DFT results

[r2SCAN+rVV10] cubic dysprosium monoantimonide (DySb) (space group Fm-3m), (110) surface, half a layer of DySb termination above DySb: γ_surf = 1.14 J/m^2
[DFT-HSE06] alpha-quartz silicon(IV) oxide, N(O)-C(O): transition level ε(1+/0) measured from the VBM = 3.47 eV, donor ionization energy (1+/0) = 4.31 eV
[r2SCAN with HSE06 band edges] sinoite (disilicon dinitride oxide), point defect N(i): N_unpaired (q = +1) = 0.00, N_unpaired (q = 0) = 1, N_unpaired (q = -1) = 0.00, N_unpaired (q = -3) = 0.00
[r2SCAN with HSE06 band edges] orthorhombic yttrium monoaluminate (YAlO3) (space group Pnma), point defect N(O), on the 8d position, fractional coordinates 0.21, 0.54, 0.71 (remark: further charges may be stable): N_unpaired (q = +3) = 0.00, N_unpaired (q = +1) = 2, N_unpaired (q = 0) = 1, N_unpaired (q = -1) = 0.00